{"formula": "indium phosphide", "case": "Ta_In defect, [defect] = 1×10²⁰ cm⁻³, q = +2, ignoring scattering from mobile carriers", "xc": "r²SCAN + T-matrix and Boltzmann transport", "remark": "this method missed its lab check on dopants that give free carriers", "⟨τph-def⁻¹⟩ at 0.5 THz (mass difference only) [ns⁻¹]": 0.019, "⟨τph-def⁻¹⟩ at 1 THz (mass difference only) [ns⁻¹]": 0.55, "⟨τph-def⁻¹⟩ at 1.5 THz (mass difference only) [ns⁻¹]": 13, "⟨τph-def⁻¹⟩ at 2 THz (mass difference only) [ns⁻¹]": 20, "⟨τph-def⁻¹⟩ at 3 THz (mass difference only) [ns⁻¹]": 11}
{"formula": "β-silicon nitride", "sg": "P63/m", "case": "Zn_Si defect, [defect] = 1×10²⁰ cm⁻³, q = -2, ignoring scattering from mobile carriers", "xc": "r²SCAN + T-matrix and Boltzmann transport", "remark": "this method missed its lab check on dopants that give free carriers; this method makes the pure crystal's conductivity far too high", "⟨τph-def⁻¹⟩ at 2 THz (mass difference only) [ns⁻¹]": 0.25, "⟨τph-def⁻¹⟩ at 3 THz (mass difference only) [ns⁻¹]": 2.0, "⟨τph-def⁻¹⟩ at 4 THz (mass difference only) [ns⁻¹]": 5.8, "⟨τph-def⁻¹⟩ at 6 THz (mass difference only) [ns⁻¹]": 58, "⟨τph-def⁻¹⟩ at 8 THz (mass difference only) [ns⁻¹]": 65, "⟨τph-def⁻¹⟩ at 12 THz (mass difference only) [ns⁻¹]": 45}
{"formula": "ZnInGaO4", "sg": "R3m", "case": "Sc on Ga's site, ordered model, neutral, 1e20 defects/cm³", "xc": "r²SCAN + T-matrix and Boltzmann transport", "remark": "this method missed its lab check; the real, disordered material conducts heat much less well", "⟨τph-def⁻¹⟩ at 0.5 THz (mass difference only) [ns⁻¹]": 0.00071, "⟨τph-def⁻¹⟩ at 1 THz (mass difference only) [ns⁻¹]": 0.011, "⟨τph-def⁻¹⟩ at 1.5 THz (mass difference only) [ns⁻¹]": 0.056, "⟨τph-def⁻¹⟩ at 2 THz (mass difference only) [ns⁻¹]": 0.17, "⟨τph-def⁻¹⟩ at 3 THz (mass difference only) [ns⁻¹]": 0.31, "⟨τph-def⁻¹⟩ at 4 THz (mass difference only) [ns⁻¹]": 1.4}
{"formula": "zincblende boron phosphide", "case": "Mo_B defect, defect charge +1, spin moment 2 μB, concentration 1·10²⁰ cm⁻³, neglecting scattering by free electrons and holes", "xc": "HSE06 (partly with r²SCAN force constants) + T-matrix and Boltzmann transport", "remark": "the same calculation in r2SCAN missed its lab check on dopants that give free carriers; leaves out scattering by the defect's spin or reorientation; from a small supercell, whose images affect the defect strongly", "⟨τph-def⁻¹⟩ at 1.5 THz (mass difference only) [ns⁻¹]": 0.29, "⟨τph-def⁻¹⟩ at 2 THz (mass difference only) [ns⁻¹]": 1.1, "⟨τph-def⁻¹⟩ at 3 THz (mass difference only) [ns⁻¹]": 9.2, "⟨τph-def⁻¹⟩ at 4 THz (mass difference only) [ns⁻¹]": 79, "⟨τph-def⁻¹⟩ at 6 THz (mass difference only) [ns⁻¹]": 180, "⟨τph-def⁻¹⟩ at 8 THz (mass difference only) [ns⁻¹]": 80}